Compound; Symmetry; Functional; Volume [Å³ per atom]
SrCuAs; P-6m2; BEEF-vdW; 23.4